Calculated properties

CoGaGe [Pnma], As at the Ge position, As doping level: 12.5% by DFT-LDA -> mean density of states in a window of roughly ±0.4 eV centred on E_F 0.579 states/eV per atom
SrCaPtAl (11-20) [R3m], film thickness 10.8 Å by DFT-LDA -> work function 3.24 eV
Ga2Te5 [I4/m], (101) surface, 15.4 Å film by DFT (PBEsol) -> surface formation energy 0.34 J m⁻²
RuPt4Cu2Al [P4/mmm], neutral Al-on-Cu antisite (next to 8 Pt and 4 Ru), 32-atom cell by DFT (r2SCAN) -> mean density of states in a window of roughly ±0.4 eV centred on E_F 0.827 states/eV per atom
GeS [P3m1], freestanding sheet, 5-layer slab by rVV10 -> energy of cleavage 0.59 J m⁻²
ZrTiTe4 [P2/m], Sc at the Ti position, 1 of 4 replaced by rev-vdW-DF2 -> energy of substitution -0.96 eV
CuSO3 [C2/m] by r2SCAN+D3(BJ) -> maximum local spin moment 0.580 μB
Mg2Rh5AlB2 [P4/mbm], Ga at the B position, 1 of 8 replaced by DFT (PBEsol) -> mean density of states in a window of roughly ±0.4 eV centred on E_F 0.292 states/eV per atom
Ta3NbC2N2 (11-20) [P-6m2], film thickness 4.5 Å by PBEsol+DMFT -> largest local d moment surviving at long times in the paramagnet 0.181 μB, largest equal-time local magnetic moment of any d shell 1.693 μB, mass enhancement factor 1.037
Ag4Cd2Si2SeSTe6 [P1] by PET-OMAD-S (machine-learned potential) -> Hill shear modulus 14.34 GPa, Hill Young's modulus E_H 39.02 GPa, highest Γ-point phonon frequency of the simulation cell 473.6 1/cm, alloy formation enthalpy from the P1 parent compounds Ag2CdSiSTe3 and Ag2CdSiSeTe3 -2.764 meV/atom, Poisson's ratio ν_H in the Hill approximation 0.360, polycrystalline longitudinal elastic wave velocity v_l 3.378 km s⁻¹
Rb2PdBr4Cl2 [I4/mmm] by DFT (PBEsol) (remark: doubtful) -> hole effective mass (harmonic mean over directions) 0.941 m₀
Sr3Au2Al7 [C2/m], In at the Al position (7-fold site), 1 of 21 replaced by hybrid DFT (HSE06) -> mean density of states in a window of roughly ±0.4 eV centred on E_F 0.351 states/eV per atom
In2Ga2AlAs5 (100) [I-4m2], film thickness 8.2 Å by DFT (PBEsol) -> surface formation energy 0.63 J m⁻²
Pb3CdSnTe5 (010) [Cm], film thickness 9.0 Å by hybrid DFT (HSE06) -> theoretical smallest valence-to-conduction band gap at the same k-point 1.475 eV
TiV2Se6, Fe at the vanadium position in a sheet, 1 of 6 replaced by DFT (PBEsol) -> mean density of states in a window of roughly ±0.4 eV centred on E_F 0.455 states/eV per atom, spin polarisation near the Fermi level 5.41 %, M_tot per cell 2.164 μB, maximum local spin moment 0.576 μB
WCoPt (010) [Imm2], film thickness 9.2 Å by hybrid DFT (HSE06) -> theoretical E_gap 0.00 eV